According to rev-vdW-DF2//r2SCAN+rVV10, the reaction AsH2* → AsH* + H* (decomposition of an adsorbed fragment; the group's H moves to a surface Si atom that is two bonds from its site, and its As atom bonds to a surface Si atom that is two bonds from its site) at the two atoms of one dimer (Si-AsH2 and Si-H) on otherwise clean Si(001)-2×1 (2.36 nm² cell) (remark: r2SCAN+rVV10 missed its lab check on barriers; a bare dimer is flat rather than buckled in some state; a spin crossing wasn't calculated; its electronic state is in doubt) has a reverse barrier of 1.33 eV.